Task: estimate the r²SCAN with a full core hole result for an O atom (neighbours Zn at 1.89 Å (which has 3 O), Zn at 1.91 Å (3 O), Zn at 1.95 Å (4 O), Zn at 2.13 Å (4 O); 2.73 Å from the defect) at an O vacancy (charge +2; the missing O was bonded to 1 Ga and 2 Zn; nearest metals Ga at 2.3 Å, Zn at 2.4 Å, Zn at 2.9 Å, Ga at 2.9 Å and Ga at 3.1 Å) in amorphous Ga-Zn oxide (Ga:Zn = 1:1) (1 eV broadening, energy scale calibrated to ZnO's measured peak) (remark: not checked against measurements; a learned potential made the glass).
Answer: O K-edge XANES peak height (absolute cross section, peak 1 of 2) 0.86 Mb and cross section at the 2nd of 2 maxima in the O K-edge NEXAFS 1.01 Mb

Q: What does DFT (r2SCAN) give for vacancy-trapped chlorine in cubic V (Im-3m, no. 229) (Cl next to 10 V) (remark: not checked against measurements; run without spin, though r2SCAN would give the crystal moments)?
A: The binding energy of interstitial chlorine to the vacancy excluding ZPE (positive for attraction) is 2.38 eV and the interstitial Cl–vacancy binding energy including zero-point energy (positive = attractive) is 2.42 eV.